Task: estimate the r2SCAN+D3(BJ) result for In₃Se₄ (indium selenide) (space group R3̄m, No. 166) (under 3 GPa).
Answer: cell volume per atom 23.7 Å^3/atom

Q: What does PBEsol give for AgAsF4 (space group Pmn21)?
A: The electron effective mass is 0.78 m_0.

Q: What does rVV10 give for C₂₄H₁₅F₆O₈PSe₈ (space group P1̄, No. 2)?
A: The cell volume per atom is 11.9 Å^3/atom.

Task: estimate the PBEsol result for LiScRhPt intermetallic (space group F4̄3m, No. 216).
Answer: lowest zone-center optical phonon frequency (negative if imaginary) 138.6 cm-1